ScS (space group P63/mmc), (10-10) surface, 9.2 Å film by hybrid DFT (HSE06) -> WF 3.45 eV
Mo2SiGe3 (space group Cm), (010) surface, 4.9 Å film by hybrid DFT (HSE06) -> WF 4.78 eV
Mg2ZnO3, (001)-oriented film, around 13 Å thick, {100} surface in the parent cubic setting, substitutional Cu on the outermost Zn sites by HSE12s (remark: doubtful: this k-mesh is coarse for a metal) -> WF 5.68 eV
Ru3PtGeSi3, (110)-oriented film, thickness: approx. 11 Å by DFT (r2SCAN) -> WF 4.86 eV
vanadium trichloride (VCl3) (space group #148), freestanding sheet, 2 layers thick by vdW-DF2 -> WF 6.08 eV
Ta10Ge7 (space group #162), (10-10) surface, 13.4 Å thick film by r2SCAN+rVV10+SOC -> WF 4.77 eV
Pb2SSe (space group I41/amd), (110) surface, 6.4 Å film by DFT (r2SCAN) -> WF 4.36 eV
HfCoAl (space group P-62m), (10-10) surface, 11.8 Å film by DFT (LDA) -> WF 3.81 eV